Computed values

Q: What does r²SCAN+SOC give for the (100) surface of SrScSb (space group P4/nmm) (9.0 Å film)?
A: The density of states within about 0.2 eV of the Fermi level is 0.920 states/eV per atom.

Task: estimate the GGA-PBEsol result for a neutral Ge_Ir center in TiMnIrGe (space group F-43m, #216) (32-atom cell, from the pure elements).
Answer: formation energy 2.94 eV